Task: estimate the r2SCAN+D3(BJ) result for a neutral V_K center (3-fold site) in NbK7As4 (Pmn2_1) (24-atom simulation cell, with respect to the elemental phases) (remark: doubtful: it includes the strain energy of another functional's geometry).
Answer: defect formation energy 1.57 eV

Q: What does PET-OMat-S (machine-learned potential) give for a neutral V_Cl center (site 4 of 5) in CuLi4Cl5 (R3m) (40-atom simulation cell, with respect to the elemental phases)?
A: The defect formation energy is 4.69 eV.

Q: What does GGA-PBEsol give for a neutral V_Ru center in In4RuY5 (P4/mmm) (40-atom simulation cell, with respect to the elemental phases)?
A: The defect formation energy is 0.91 eV.

Task: estimate the WC result for a neutral Au-on-La antisite in La2Au3Zn6 (P31m) (33-atom cell, from the pure elements) (remark: doubtful: it includes the strain energy of another functional's geometry).
Answer: defect formation energy 3.11 eV

Task: estimate the AM05 result for a neutral V_Te center (next to 2 Mg, 3 Pb and 1 Sn) in Sn2Pb3MgTe6 (P-1) (36-atom simulation cell, with respect to the elemental phases) (remark: doubtful: it includes the strain energy of another functional's geometry).
Answer: defect formation energy 2.28 eV

Q: What does r2SCAN+SOC give for a neutral V_Si center (next to 4 Hf, 1 Nb and 4 Si) in NbTiHfSi6 (Cm) (36-atom simulation cell, with respect to the elemental phases) (remark: doubtful: it includes the strain energy of another functional's geometry)?
A: The defect formation energy is 2.04 eV.

Task: estimate the r²SCAN result for a neutral Ag_Rh center in AgAuRhY (Pmmm) (32-atom simulation cell, with respect to the elemental phases).
Answer: defect formation energy 1.69 eV

Q: What does r²SCAN give for a neutral Ca vacancy in CaLa2Zn (P4/mmm) (32-atom cell, from the pure elements)?
A: The defect formation energy is 1.27 eV.

Task: estimate the TPSS result for a neutral Al_Mo center (next to 12 Al) in Al5RuMo2 (P4/mmm) (32-atom simulation cell, with respect to the elemental phases) (remark: doubtful: it includes the strain energy of another functional's geometry).
Answer: defect formation energy 0.87 eV

Task: estimate the GGA-PBEsol result for a neutral V_Hf center (site 2 of 2) in Al2GaCuRh2Hf3 (Cm) (27-atom simulation cell, with respect to the elemental phases).
Answer: defect formation energy 3.48 eV

Task: estimate the PET-OMat-S (machine-learned potential) result for a neutral Sb_i center in Al2GaInSb4 (P-42m) (32-atom simulation cell, with respect to the elemental phases) (remark: doubtful: the cell, or its vacuum, may be too small for this result).
Answer: defect formation energy 0.73 eV

Task: estimate the GGA-PBEsol result for a neutral Sc_Cu center in CuZrSc4 (P4/mmm) (24-atom simulation cell, with respect to the elemental phases).
Answer: defect formation energy 1.63 eV